linear response in r2SCAN run on NiMoB2 (Pnma) finished: r2SCAN electron-phonon coupling constant λ including any spin-orbit correction = 0.19
linear response in r2SCAN run on SrNiIn4 (Cmcm) finished: r2SCAN electron-phonon coupling constant λ including any spin-orbit correction = 0.35
linear response in r2SCAN run on In2Y5O2 (Imma) finished: r2SCAN electron-phonon coupling constant λ including any spin-orbit correction = 0.34
linear response in r2SCAN run on GaTiGe (Cmcm) finished: r2SCAN electron-phonon coupling constant λ including any spin-orbit correction = 0.41
linear response in r2SCAN run on Cu3SrSi2 (P6/mmm), spin-orbit: if heavy finished: r2SCAN electron-phonon coupling constant λ including any spin-orbit correction = 0.55
linear response in r2SCAN run on Nb5Ba2O9 (P4/mmm) finished: r2SCAN electron-phonon coupling constant λ including any spin-orbit correction = 0.21
linear response in r2SCAN run on Dy3CS2 (C2/m), spin-orbit: if heavy finished: r2SCAN electron-phonon coupling constant λ including any spin-orbit correction = 0.34
linear response in r2SCAN run on InNi2Sc4Si4 (C2/m) finished: r2SCAN electron-phonon coupling constant λ including any spin-orbit correction = 0.23